vdW-DF run on Pb4CdTe5 (C2/m), (100) surface, 11.6 Å film (remark: doubtful: it includes the strain energy of another functional's geometry) finished: surface energy = 0.42 J/m2
HSE06 run on K5PdAgO2 (P4/mmm, No. 123) finished: calculated band gap = 1.01 eV
AM05 run on antiperovskite Co4N, Sn-for-Co substitution (12-fold site), 1 in 32 finished: density of states within about 0.4 eV of the Fermi level = 1.235 states/eV per atom, spin polarisation near the Fermi level = -69.62 %, net spin moment of the cell = 45.79 μB, largest spin moment on one atom = 1.917 μB
HSE06 run on SrPtGa3 (C2/c, No. 15), Si-for-Ga substitution (5-fold site), 1 in 18 finished: substitution energy = -0.03 eV
PBEsol+DMFT run on Cr2CuN (Pmmn, No. 59) finished: largest lasting moment of a d shell in the paramagnet = 0.649 μB, largest instantaneous moment of a d shell = 2.157 μB, mass enhancement of the quasiparticles = 1.589
HSE06 run on MgNiO3 (R-3, No. 148), (0001) slab, 9.0 Å film finished: calculated band gap = 3.31 eV
HSE03 run on Al4NPAs2 (Pmm2, No. 25), S-for-N substitution, 1 in 4 finished: density of states within about 0.4 eV of the Fermi level = 0.084 states/eV per atom
r²SCAN run on Ni5InTe (P4/mmm, No. 123), neutral H interstitial defect, 28-atom cell finished: largest shift of a host atom = 0.173 Å
LDA run on hedyphane (Ca2Pb3As3O12Cl) finished: calculated band gap = 3.29 eV
PBEsol+DMFT run on Heusler Co2FeGe (Fm-3m, No. 225) finished: largest lasting moment of a d shell in the paramagnet = 2.537 μB, largest instantaneous moment of a d shell = 2.733 μB
r²SCAN run on RhB (P63/mmc, No. 194), (10-10) slab, 5.8 Å film finished: surface energy = 2.54 J/m2
PBEsol run on Rh3CuAl2 (P4/mmm, No. 123), neutral Al vacancy defect, 24-atom cell finished: density of states within about 0.4 eV of the Fermi level = 0.794 states/eV per atom
MS-B86bl run on HgZnTe2 (I-42d, No. 122), (110) slab, 6.7 Å film (remark: doubtful: it includes the strain energy of another functional's geometry) finished: surface energy = 0.15 J/m2
r²SCAN run on Rb3KC4O4 (Amm2, No. 38) (remark: doubtful: the cell and its end members may not have kept one structure) finished: energy of mixing from KCO and RbCO in the I4/mmm structure = 5.058 meV/atom
LDA run on GeBiSbTe4 (P2), neutral Sb-on-Ge antisite (6-fold site), 28-atom cell finished: calculated gap between filled and empty levels = 0.000 eV
r²SCAN run on MnVFe16Pd6 (Fmmm, No. 69) (remark: doubtful) finished: density of states within about 0.4 eV of the Fermi level = 0.811 states/eV per atom, spin polarisation near the Fermi level = -66.37 %, largest spin moment on one atom = 3.665 μB
r²SCAN+D4 run on Sr2NF (Fd-3m, No. 227) finished: formation energy = -2.11 eV/atom
PBEsol run on Mg3La2YAg3 (Amm2, No. 38) finished: density of states within about 0.4 eV of the Fermi level = 0.929 states/eV per atom
HSE06 run on InGa3P2As2 (Cm, No. 8) finished: density = 4.870 g/cm³, mean distance to the nearest neighbour = 2.421 Å, lattice constant a = 13.19 Å, lattice constant b = 7.987 Å, lattice constant c = 9.564 Å, β of the conventional cell = 133.5 °
PBEsol run on AuCuSi2 (P2/m), neutral Au-on-Si antisite, 32-atom cell, from the pure elements finished: formation energy = 0.75 eV
r²SCAN+D3(BJ) run on Ti2WCu4Al (P21/m, No. 11) finished: density of states within about 0.4 eV of the Fermi level = 0.609 states/eV per atom
WC run on In3Al2N2P3 (Imm2) finished: calculated band gap = 0.34 eV
r²SCAN run on Ni5GeAs (P4/mmm, No. 123), neutral As self-interstitial, 28-atom cell finished: largest shift of a host atom = 0.203 Å
optB88-vdW run on delta-Pd2Al3, Pb-for-Al substitution (11-fold site), 1 in 27 finished: density of states within about 0.4 eV of the Fermi level = 0.244 states/eV per atom